Fr<sub>4</sub>BiAsP<sub>4</sub> (No. 42); r²SCAN (remark: doubtful: the cell and its end members may not have kept one structure); energy of mixing from Fr2AsP2 and Fr2BiP2 in the Fmmm structure: 2.542 meV/atom